{"compound": "C6H10Cl2N2", "space_group": "P-1", "method": "r2SCAN+rVV10 shifted to the HSE06 gap", "direct absorption edge (α = 1 μm⁻¹) [eV]": 4.13, "calculated E_onset − E_g [eV]": 0.04, "direct absorption edge (α = 10 μm⁻¹) [eV]": 4.47, "α at 589 nm (direct transitions only) [per μm]": 0.00, "photovoltaic efficiency limit of a 0.5 μm film from direct optical transitions [%]": 0.0}